DFT results

ωB97M-V/SMD//B3LYP-D4 gives H2O2/HCl oxidation of the Si-H bond in the SiGe cluster model Si(GeH3)3-H, in water (concerted oxidation pathway, 3 extra explicit waters, 1 mol L⁻¹ pre-associated etchant) (remark: this method missed its lab check; the change with temperature is unreliable; probably too high, as this functional overestimates saddles with a long O-O bond) a Gibbs free energy barrier at 80 °C (largest rise from the reactants or any preceding minimum) of 148.1 kJ/mol and a log10 of the per-bond transition state theory rate in s⁻¹ at 80 °C with 1 M preformed etchant complex of -9.0.

ωB97M-V/SMD//B3LYP-D4 gives the hydrolytic scission of the Si–O linkage of Si(OH)3-OSi(NH2)3, a molecular model of silicon oxynitride, facilitated by H3PO4 in aqueous medium (microsolvated by 3 extra waters, 1 mol/L etchant, associative route) (remark: this method missed its lab check; the change with temperature is unreliable) a Gibbs free energy barrier at 80 °C (largest rise from the reactants or any preceding minimum) of 81.9 kJ/mol, a common logarithm of the transition-state theory (TST) rate per bond per second in 1 molar etchant at 80 °C of 0.8, a Gibbs free energy barrier at 160 °C (largest rise from the reactants or any preceding minimum) of 92.2 kJ/mol and a common logarithm of the transition-state theory (TST) rate per bond per second in 1 molar etchant at 160 °C of 1.8.

ωB97M-V/SMD//B3LYP-D4 predicts that the wet chemical oxidation of the Al-As bond in AlAs (cluster model AlCl2(H2O)-AsH2) by aqueous Br2 (reactants plus 3 explicit H2O, etchant conc. 1 M, multistep oxidative route) (remark: this method missed its lab check; the change with temperature is unreliable; rough, as its top isn't a saddle; the metal has fewer neighbors than in many solids, so may react far more easily than its film; the metal may hold too few waters; ωB97M-V's barriers on metals are below measured ones) has a Gibbs free energy barrier at 80 °C (largest rise from the reactants or any preceding minimum) of 18.5 kJ/mol and a common logarithm of the transition-state theory (TST) rate per bond per second in 1 molar etchant at 80 °C of 10.1.

ωB97M-V/SMD//B3LYP-D4 predicts that the aqueous oxidation of the Si-Si bond of Si(SiH3)(OH)2-SiH3 (a cluster model of silicon) by HO2⁻ (no further explicit waters, etchant at 1 mol/L, multistep oxidation) (remark: this method missed its lab check; the change with temperature is unreliable; with so few waters the barrier may be far off) has a Gibbs free energy barrier at 80 °C (largest rise from the reactants or any preceding minimum) of 25.9 kJ/mol and a common logarithm of the transition-state theory (TST) rate per bond per second in 1 molar etchant at 80 °C of 9.0.

ωB97M-V/SMD//B3LYP-D4 gives the aqueous cleavage of the Si-N bond of Si(SiH3)3-NHSiH3 (a cluster model of silicon-rich nitride) by water (3 further explicit waters, in pure water, associative path) (remark: this method missed its lab check; the change with temperature is unreliable; ωB97M-V's Si-N barriers are far below those from measured etch rates) a Gibbs free energy barrier at 80 °C (largest rise from the reactants or any preceding minimum) of 112.3 kJ/mol, a log10 of the Eyring rate constant per bond (s⁻¹) in pure water at 80 °C of -3.7, a Gibbs free energy barrier at 160 °C (largest rise from the reactants or any preceding minimum) of 127.2 kJ/mol and a log10 of the Eyring rate constant per bond (s⁻¹) in pure water at 160 °C of -2.4.

ωB97M-V/SMD//B3LYP-D4 predicts that HF2⁻-induced Ge-H bond rupture in the Ge(SiH3)3-H cluster of SiGe, with NH4⁺, in water (direct reaction with 1 M pre-associated etchant without forming an adduct, 3 extra explicit solvent waters) (remark: this method missed its lab check; the change with temperature is unreliable; ωB97M-V's barriers for Ge and SiGe are far above those from measured etch rates) has a Gibbs free energy barrier at 80 °C (largest rise from the reactants or any preceding minimum) of 144.4 kJ/mol and a log10 of the per-bond transition state theory rate in s⁻¹ at 80 °C with 1 M preformed etchant complex of -8.5.

ωB97M-V/SMD//B3LYP-D4 predicts that the breaking of the Si-N bond of the SiN_x model cluster Si(NH2)F2-N(SiH3)2 by the H3PO4/H3O⁺ pair in water (associative mechanism, 3 additional explicit waters, preformed etchant complex at 1 mol/L) (remark: this method missed its lab check; the change with temperature is unreliable; probably overstates the barrier, as another protonated group would leave first; ωB97M-V's Si-N barriers are far below those from measured etch rates) has a Gibbs free energy barrier at 80 °C (largest rise from the reactants or any preceding minimum) of 32.3 kJ/mol, a log10 of the per-bond transition state theory rate in s⁻¹ at 80 °C with 1 M preformed etchant complex of 8.1, a Gibbs free energy barrier at 160 °C (largest rise from the reactants or any preceding minimum) of 38.4 kJ/mol and a log10 of the per-bond transition state theory rate in s⁻¹ at 160 °C with 1 M preformed etchant complex of 8.3.

ωB97M-V/SMD//B3LYP-D4 predicts that Si–Ge oxidation by HO2⁻(aq) in SiGe modeled as the Si(GeH3)(OH)F-GeH3 cluster (reactants plus 3 explicit H2O, etchant conc. 1 M, multistep oxidative route) (remark: this method missed its lab check; the change with temperature is unreliable; ωB97M-V's barriers for Ge and SiGe are far above those from measured etch rates) has a Gibbs free energy barrier at 80 °C (largest rise from the reactants or any preceding minimum) of 45.6 kJ/mol and a common logarithm of the transition-state theory (TST) rate per bond per second in 1 molar etchant at 80 °C of 6.1.